First-principles data

trigonal Ba2PbTi3O9 (P3m1); MACE-MPA-0 (machine-learned potential) (remark: doubtful: the cell and its end members may not have kept one structure); energy of mixing from BaTiO3 and PbTiO3 in the R3m structure -2.766 meV/atom